Calculated properties

Ca₃Sr₇ (100) in P1̄, 11.1 Å film by PET-MAD-S 1.6 (machine-learned potential) -> E_surf 0.46 J/m2
triclinic copper tungstate (100) in P1̄, 13.9 Å film by r2SCAN (remark: not the ground state) -> E_surf 3.00 J/m2
In4GaP4Sb in Imm2, (010) surface, 4.2 Å film by TM (remark: doubtful: it includes the strain energy of another functional's geometry) -> E_surf 0.54 J/m2
Pb₂SeTe (100) in Pmmn, 4.4 Å film by HSE12 (remark: doubtful: it includes the strain energy of another functional's geometry) -> E_surf 0.18 J/m2